Dy4Ir7Ge6 (Im-3m): theory against experiment

Lattice constant a: experiment: 8.322 Å (U4Re7Si6 type) | calculated: PBEsol 8.289 Å